Formula, System, Method, Cell volume normalized per cation site [Å³], c/a ratio
layered hexagonal (held flat) GaN with Sc on 33.3% of the cation sites, "stress-free, one quasi-random Ga32Sc16N48 cell", r2SCAN+rVV10, 23.41, 1.316